Calculated properties

According to DFT-r2SCAN, defect complex of Al_Ga and F near the interface of amorphous Al2O3 on amorphous InGaZnO4 (2.2 Å from interface 1 on the amorphous InGaZnO4 side) (remark: one site in one model; an unsure charge correction; not checked against measurements) has an energy of reaction for passivation, atoms referenced to F2 molecules, Fermi energy at midgap of a-InGaZnO4 (negative = exothermic) of -2.39 eV and a reaction energy of passivation by HF with release of 1/2 H2, Fermi level at midgap of amorphous InGaZnO4 (negative = exothermic) of 0.43 eV. According to HISS, a near-interfacial (V_O + 2 F) defect in the a-Al2O3/bixbyite In2O3(001) heterostructure (0.0 Å deep in bixbyite-phase In2O3, relative to interface 1) (remark: one site in one model; not checked against measurements) has an energy change on passivation, with atoms drawn from or returned to molecular F2 and the Fermi energy at the bandgap center of bixbyite-phase In2O3 (negative if energy is released) of -6.96 eV and a passivation reaction energy (negative if exothermic) from 2 HF, releasing H2 (Fermi level at mid-gap of bixbyite In2O3) of -0.88 eV. According to DFT-r2SCAN, V_O–F complex near the a-SiO2/a-InGaZnO4 interface (1.3 Å from interface 1 on the amorphous InGaZnO4 side) (remark: one site in one model; a lower structure may be missing; not checked against measurements) has an energy of reaction for passivation, atoms referenced to F2 molecules, Fermi energy at midgap of a-InGaZnO4 (negative = exothermic) of -3.48 eV and a reaction energy of passivation by HF with release of 1/2 H2, Fermi level at midgap of amorphous InGaZnO4 (negative = exothermic) of -0.66 eV. According to DFT-HSE06, a Si dangling bond (backed by two N and one O) with added F near the interface of Si4O5N2 on Si(001) (1.9 Å into the amorphous Si4O5N2 from interface 1) (remark: one site in one model; the site was built around H, so may be tight; a lower structure may be missing; not checked against measurements) has a ΔE_pass (molecular F2 reference, E_F at Si midgap, negative if exothermic) of -5.34 eV and a ΔE_pass (from HF, 1/2 H2 released, E_F at Si midgap, negative if exothermic) of -2.43 eV. According to HISS, a Si dangling bond (backed by three O) with added F near the interface of SiO2 on Si(001) (model 3) (3.6 Å from interface 2 on the amorphous SiO2 side) (remark: one site in one model; the site was built around H, so may be tight; a lower structure may be missing; not checked against measurements) has a ΔE_pass (molecular F2 reference, E_F at Si midgap, negative if exothermic) of -6.44 eV and a ΔE_pass (from HF, 1/2 H2 released, E_F at Si midgap, negative if exothermic) of -3.40 eV.